Computed values

F4 Li1 Ru1 (space group P21/c) by r2SCAN → energy above the ground-state hull 34 meV atom⁻¹, E_coh 4.21 eV/atom, mass per unit volume 4.57 g cm⁻³